First-principles data

Task: estimate the DFT-HSE06 result for AgSTeY (R-3m).
Answer: calculated band gap 2.25 eV